- Rb3NiO3 [C2/m]: DFT-r2SCAN E_f -1.29 eV atom⁻¹